Silicon-site germanium (GeSi) (site 1 of 3) in Sr4GaSi3 in No. 25 (1 out of 12) was studied in SG4, where its average DOS within approximately ±0.4 eV of the Fermi level equals 0.443 states/eV per atom. A neutral Cu vacancy in Mo5CuAl2 in P-4m2 (32-atom cell) was studied in HISS, where its average DOS within approximately ±0.4 eV of the Fermi level equals 0.387 states/eV per atom. Within PBEsol, gold-site platinum (PtAu) in YAuGa6 in No. 123 (1 out of 4) is found to have an average DOS within approximately ±0.4 eV of the Fermi level of 0.277 states/eV per atom. Within PBEsol, Mg substituting for Ti in L12 TiPt3 in Pm-3m (1 in 8) (remark: doubtful) is found to have an average DOS within approximately ±0.4 eV of the Fermi level of 0.439 states/eV per atom. A neutral Zn-on-Ge antisite in Ag2ZnGeTe4 in I-42m (32-atom cell) was studied in HSE06, where its average DOS within approximately ±0.4 eV of the Fermi level equals 0.291 states/eV per atom. Sr substituting for Pa in PaP2 in P4/nmm (1 in 8) was studied in r²SCAN+SOC (remark: doubtful), where its average DOS within approximately ±0.4 eV of the Fermi level equals 0.640 states/eV per atom. Titanium-site bismuth (BiTi) (next to 3 C and 1 N) in Ti8C3N2 in No. 12 (1 out of 16) was studied in HISS, where its average DOS within approximately ±0.4 eV of the Fermi level equals 0.374 states/eV per atom. Within r²SCAN+rVV10, HgSb2 in P-3m1 is found to have an average DOS within approximately ±0.4 eV of the Fermi level of 0.319 states/eV per atom. Pd substituting for Al in MoSi2-type Au2Al in I4/mmm (1 in 9) was studied in HSE12s, where its average DOS within approximately ±0.4 eV of the Fermi level equals 0.222 states/eV per atom. Within PBEsol, a neutral vacant copper site (VCu) in TiCuAl in No. 107 (27-atom supercell) is found to have an average DOS within approximately ±0.4 eV of the Fermi level of 0.762 states/eV per atom. Within HSE06, titanium-site manganese (MnTi) in Ti4As3 in No. 220 (1 out of 16) is found to have an average DOS within approximately ±0.4 eV of the Fermi level of 0.324 states/eV per atom, an electron spin polarization in an energy window around EF of -3.48 %, a total magnetization of the cell of 5.061 μB and a largest local magnetic moment (spin contribution) of 4.154 μB. Within LDA, a neutral vacant ruthenium site (VRu) in Sc3Ru2IrAl3 in No. 189 (27-atom supercell) is found to have an average DOS within approximately ±0.4 eV of the Fermi level of 0.691 states/eV per atom. Within HSE06, titanium-site zinc (ZnTi) (6-fold site) in Ti3C2Si MAX phase (1 out of 24) is found to have an average DOS within approximately ±0.4 eV of the Fermi level of 0.230 states/eV per atom. Within rVV10, neutral antisite molybdenum on the tantalum sublattice (MoTa) in Ta2NbMoSe8 in No. 187 (36-atom supercell) is found to have an average DOS within approximately ±0.4 eV of the Fermi level of 0.559 states/eV per atom. Ti substituting for Nb (site 1 of 3) in Nb5Mo in P4/mmm (1 in 20) was studied in HSE06, where its average DOS within approximately ±0.4 eV of the Fermi level equals 1.022 states/eV per atom. Aluminum-site cadmium (CdAl) (8-fold site) in CoNi2Cu3Al6 in No. 65 (doped with 16.7% cadmium) was studied in HSE06, where its average DOS within approximately ±0.4 eV of the Fermi level equals 0.222 states/eV per atom, its electron spin polarization in an energy window around EF equals -13.39 %, its total magnetization of the cell equals 1.457 μB and its largest local magnetic moment (spin contribution) equals 1.498 μB. Measurements on Fe3Ga (Fm-3m) find an ordered moment of 2.18 μB (for Fe, 298 K, site D). L12 Fe3Ga in Pm-3m was studied in PBEsol, where its average DOS within approximately ±0.4 eV of the Fermi level equals 0.691 states/eV per atom, its electron spin polarization in an energy window around EF equals -12.29 % and its largest local magnetic moment (spin contribution) equals 2.342 μB. Pd2Te3 in No. 166 was studied in r²SCAN+D3(BJ), where its average DOS within approximately ±0.4 eV of the Fermi level equals 0.514 states/eV per atom. Within r2SCAN, PtCu3 in C2/m is found to have an average DOS within approximately ±0.4 eV of the Fermi level of 0.299 states/eV per atom. PdSn2 in No. 225 was studied in LDA (remark: doubtful), where its average DOS within approximately ±0.4 eV of the Fermi level equals 0.396 states/eV per atom. As measured, Fe5Si3 (P63/mcm) has an ordered moment of 1.55 μB (Mn5Si3 type, for Fe, other of two inequivalent Fe sites). Within HSE06, xifengite (Fe5Si3) is found to have an average DOS within approximately ±0.4 eV of the Fermi level of 0.261 states/eV per atom, an electron spin polarization in an energy window around EF of -24.65 % and a largest local magnetic moment (spin contribution) of 2.639 μB. A neutral Si vacancy in TiNbSi2As2 in P4mm (24-atom cell) was studied in SCAN, where its average DOS within approximately ±0.4 eV of the Fermi level equals 0.357 states/eV per atom. Within BEEF-vdW, TaMnNiRh5 in No. 47 is found to have an average DOS within approximately ±0.4 eV of the Fermi level of 1.042 states/eV per atom, an electron spin polarization in an energy window around EF of 17.44 %, a largest local magnetic moment (spin contribution) of 3.541 μB and an enthalpy of mixing ΔH_mix from the P4/mmm end members TaMnRh6 and TaMnNi6 of 4.299 meV atom⁻¹. Within r²SCAN+rVV10, a neutral vacant titanium site (Va_Ti) (site 1 of 3) in Ti4VO8 in No. 12 (26-atom supercell) is found to have an average DOS within approximately ±0.4 eV of the Fermi level of 0.224 states/eV per atom, an electron spin polarization in an energy window around EF of 26.98 % and a largest local magnetic moment (spin contribution) of 1.421 μB. Carbon-site boron (BC) (site 1 of 3) in ZrTi5C6 in No. 164 (1 out of 24) was studied in HSE06, where its average DOS within approximately ±0.4 eV of the Fermi level equals 0.115 states/eV per atom. Within HSE03, hafnium-site manganese (MnHf) in dihafnium sulfide (Hf2S) in No. 194 (1 out of 16) is found to have an average DOS within approximately ±0.4 eV of the Fermi level of 0.268 states/eV per atom, an electron spin polarization in an energy window around EF of -1.00 %, a total magnetization of the cell of 4.539 μB and a largest local magnetic moment (spin contribution) of 4.399 μB. Ta6V2Pd in No. 71 was studied in PBEsol, where its average DOS within approximately ±0.4 eV of the Fermi level equals 0.977 states/eV per atom and its enthalpy of mixing ΔH_mix from the I4/mmm end members Ta8Pd and V8Pd equals 28.34 meV atom⁻¹. Indium-site magnesium (MgIn) in Ti5In3 in No. 193 (1 out of 12) was studied in HSE06, where its average DOS within approximately ±0.4 eV of the Fermi level equals 0.795 states/eV per atom. Tin-site germanium (GeSn) in Ba2Ir2SnSi in No. 99 (1 out of 4) was studied in LDA, where its average DOS within approximately ±0.4 eV of the Fermi level equals 0.578 states/eV per atom. Tin-site indium (InSn) in Ag2CuSn in No. 59 (doped with 12.5% indium) was studied in r2SCAN, where its average DOS within approximately ±0.4 eV of the Fermi level equals 0.263 states/eV per atom. Within AM05, scandium-site cadmium (CdSc) in ScMnAsO in No. 129 (1 out of 8) is found to have an average DOS within approximately ±0.4 eV of the Fermi level of 0.401 states/eV per atom, an electron spin polarization in an energy window around EF of -40.08 %, a total magnetization of the cell of 13.14 μB and a largest local magnetic moment (spin contribution) of 1.819 μB. Within optB88-vdW, a neutral vacant gold site (VAu) in Ba2AuSb in No. 123 (32-atom supercell) is found to have an average DOS within approximately ±0.4 eV of the Fermi level of 0.386 states/eV per atom.